Q: What does DFT (r2SCAN) give for O_i in Ba1 K1 O4 V1 (Pnma, #62)?
A: The binding energy of one added O atom is -0.85 eV, the volume that one added O atom takes up is 12.2 Å³ and the change of the cell's net moment with one O atom added is 0.00 μB.

Q: What does optB86b-vdW give for Li1 O2 Sb1 (C2/c, #15)?
A: The density is 4.39 g/cm³ and the energy above competing phases is 48 meV/atom.

Task: estimate the DFT code (PBE) result for NbC on GaN with an interlayer of ten aluminum nitride planes followed by two gallium nitride planes (strain +0.5%, indium in plane no. 5 of the channel) (remark: planes in order from the GaN).
Answer: sheet density 15.7 10¹²/cm², mean barrier height 2.01 eV, least buckling of a nitride plane 0.57 Å, depth of the electron gas 9.97 Å and subband splitting 0.870 eV

Task: estimate the DFT (r2SCAN) result for Ca1 O8 V2 Zr1 (I-4m2, #119).
Answer: density 3.97 g/cm³, energy above competing phases -11 meV/atom and cohesive energy 6.39 eV/atom

Q: What does hybrid DFT (HSE06) give for Li1 O2 Rh1 (I41/amd, #141)?
A: The calculated least direct gap is 2.15 eV.

Task: estimate the DFT (r2SCAN) result for Cu1 N2 Ti1 (P63/mmc, #194).
Answer: density 5.03 g/cm³, energy above competing phases 432 meV/atom, cohesive energy 5.08 eV/atom and states at Fermi level 0.65 per eV per atom

Task: estimate the hybrid DFT (HSE06) result for half-Heusler LiMgSb.
Answer: calculated band gap 1.68 eV

Task: estimate the VASP (PBE) result for Si(111) with 1/3 ML each of Br, CN and OH (remark: counted from the hydrogen-terminated face).
Answer: added surface stress -0.0842 N/m